Calculated properties

* TiMoRu3Co3 (P4mm, #99): PET-OMat-S (machine-learned potential) VRH shear modulus G 107.7 GPa, VRH-averaged elastic modulus E 278.9 GPa, single-crystal elastic constant C11 314.0 GPa, single-crystal elastic constant C12 173.9 GPa, single-crystal elastic constant C13 185.7 GPa, single-crystal elastic constant C33 322.5 GPa
* Zr3As2O3 (Cmcm, #63): DFT (LDA) (remark: doubtful: it includes the strain energy of another functional's geometry) ΔEf -2.2 eV atom⁻¹
* MgLaAuP2 (P3m1, #156): mBJ orientationally averaged effective hole mass (harmonic average) 0.419 m₀
* AgNi (Pm-3m, #221): DFT (LDA) average volume per atom 13 Å3/atom
* CsClF6 (R-3), +1.6% biaxial strain in the (0001) plane, other dimensions held: r2SCAN+D3(BJ)-ATM static relative permittivity 9
* hexagonal-diamond germanium (P6_3/mmc, #194): B1WC calculated energy gap 0.5 eV
* In4GaP4As (Imm2, #44): GFN1-xTB (tight binding) Debye temperature ΘD from the average sound velocity 259.6 K
* RbAgH2I4 (I222, #23): MN12-SX calculated direct band gap 3.354 eV